formula & space group & case & theory & result \\
\hline
Pt2SnS2Se4 & C2, no. 5 & - & r2SCAN+D3(BJ) & lowest optical phonon at the zone centre (negative if imaginary) 74.34 cm⁻¹ \\
Ba2OBrI & C2/m, no. 12 & - & GGA-PBEsol & lowest optical phonon at the zone centre (negative if imaginary) 31.17 cm⁻¹; mean electronic relative permittivity 3.356; long-wavelength refractive index (mean over directions) 1.832 \\
ordered In0.5Ga0.5P0.5Sb0.5 & Pmm2, no. 25 & +3% [100] uniaxial strain, lateral dimensions fixed & GGA-PBEsol & lowest optical phonon at the zone centre (negative if imaginary) 32.95 cm⁻¹ \\
HgSb2Se2Cl2 & C2/m, no. 12 & - & optB88-vdW & lowest optical phonon at the zone centre (negative if imaginary) 28.37 cm⁻¹ \\